Calculated properties

Hf2S (space group P63/mmc) was studied in r2SCAN meta-GGA, where its modulus of elasticity in shear equals 82 GPa and its modulus of elasticity in tension equals 205 GPa.
Within r2SCAN meta-GGA, Al4PdLa2Ge2 (space group No. 139) is found to have a modulus of elasticity in shear of 55 GPa and a modulus of elasticity in tension of 134 GPa.
Ti2NiAl3 (space group P63/mmc) was studied in r2SCAN meta-GGA, where its modulus of elasticity in shear equals 101 GPa and its modulus of elasticity in tension equals 243 GPa.
Ti8N5 (space group No. 12) was studied in r2SCAN meta-GGA, where its modulus of elasticity in shear equals 123 GPa and its modulus of elasticity in tension equals 307 GPa.
Within r2SCAN meta-GGA, CrRhGe (space group P-62m) is found to have a modulus of elasticity in shear of 71 GPa and a modulus of elasticity in tension of 186 GPa.
Hg8Cd7RuTe8Se8 (space group P1) was studied in r2SCAN+rVV10, where its modulus of elasticity in shear equals 13 GPa and its modulus of elasticity in tension equals 36 GPa.
Within r2SCAN meta-GGA, GaPd14Mg (space group No. 123) is found to have a modulus of elasticity in shear of 46 GPa and a modulus of elasticity in tension of 127 GPa.
PdNiCuO4 (space group No. 74) was studied in r2SCAN meta-GGA, where its modulus of elasticity in shear equals 47 GPa and its modulus of elasticity in tension equals 129 GPa.
Within r2SCAN+rVV10, HgAg2GeTe3S (space group No. 8) is found to have a modulus of elasticity in shear of 12 GPa and a modulus of elasticity in tension of 32 GPa.
Within r2SCAN+rVV10, CuSr2O2Cl (space group No. 166) is found to have a modulus of elasticity in shear of 21 GPa and a modulus of elasticity in tension of 55 GPa.
Zr2Te (space group No. 62) was studied in r2SCAN meta-GGA, where its modulus of elasticity in shear equals 53 GPa and its modulus of elasticity in tension equals 138 GPa.
Within r2SCAN meta-GGA, Ta2VIr (space group Fm-3m) is found to have a modulus of elasticity in shear of 99 GPa and a modulus of elasticity in tension of 263 GPa.
InSr2LiGe2 (space group No. 62) was studied in r2SCAN+rVV10, where its modulus of elasticity in shear equals 36 GPa and its modulus of elasticity in tension equals 85 GPa.
Fe4SrNaAs4 (space group No. 65) was studied in r2SCAN meta-GGA, where its modulus of elasticity in shear equals 22 GPa and its modulus of elasticity in tension equals 57 GPa.
Within r2SCAN meta-GGA, Hf5Ga2C3 (space group R-3m) is found to have a modulus of elasticity in shear of 122 GPa and a modulus of elasticity in tension of 292 GPa.
CuHgTe2 (space group I-42d) was studied in r2SCAN meta-GGA, where its modulus of elasticity in shear equals 11 GPa and its modulus of elasticity in tension equals 32 GPa.
Within DFT (PBEsol), GaZrY (space group No. 139) is found to have a modulus of elasticity in shear of 40 GPa and a modulus of elasticity in tension of 102 GPa.
layered perovskite MgRb2F4 was studied in r2SCAN+rVV10, where its modulus of elasticity in shear equals 23 GPa and its modulus of elasticity in tension equals 60 GPa.
Within r2SCAN meta-GGA, Nb8Zn (space group I4/mmm) is found to have a modulus of elasticity in shear of 23 GPa and a modulus of elasticity in tension of 67 GPa.
Within r2SCAN+rVV10, NiFe5 (space group No. 65) is found to have a modulus of elasticity in shear of 82 GPa and a modulus of elasticity in tension of 214 GPa.
BaCu8Si4 (space group I4/mcm) was studied in r2SCAN meta-GGA, where its modulus of elasticity in shear equals 76 GPa and its modulus of elasticity in tension equals 189 GPa.
Within DFT (PBEsol), SnZnTi6 (space group No. 187) is found to have a modulus of elasticity in shear of 53 GPa and a modulus of elasticity in tension of 140 GPa.
Sc5Te4 (space group I4/m) was studied in DFT (PBEsol), where its modulus of elasticity in shear equals 21 GPa and its modulus of elasticity in tension equals 56 GPa.
Nb2Te (space group No. 129) was studied in r2SCAN+rVV10, where its modulus of elasticity in shear equals 36 GPa and its modulus of elasticity in tension equals 93 GPa.
Within r2SCAN meta-GGA, Rh7B3 (space group No. 186) is found to have a modulus of elasticity in shear of 69 GPa and a modulus of elasticity in tension of 190 GPa.
Sr12HgCo5Si12O42 (space group P1) was studied in r2SCAN+U, where its modulus of elasticity in shear equals 39 GPa and its modulus of elasticity in tension equals 102 GPa.
Within r2SCAN+U+rVV10, spinel Cr2MnO4 is found to have a modulus of elasticity in shear of 70 GPa and a modulus of elasticity in tension of 186 GPa.
Within r2SCAN meta-GGA, TlPd2Li (space group No. 139) is found to have a modulus of elasticity in shear of 37 GPa and a modulus of elasticity in tension of 99 GPa.
Hf12Sn3TcO32 (space group C2) was studied in r2SCAN meta-GGA, where its modulus of elasticity in shear equals 83 GPa and its modulus of elasticity in tension equals 218 GPa.
PtCa3N (space group No. 62) was studied in r2SCAN meta-GGA, where its modulus of elasticity in shear equals 31 GPa and its modulus of elasticity in tension equals 81 GPa.
Within r2SCAN+rVV10, ScNbNi2Sn2 (space group I-42d) is found to have a modulus of elasticity in shear of 80 GPa and a modulus of elasticity in tension of 201 GPa.
La3MgAlS7 (space group P63) was studied in r2SCAN meta-GGA, where its modulus of elasticity in shear equals 31 GPa and its modulus of elasticity in tension equals 79 GPa.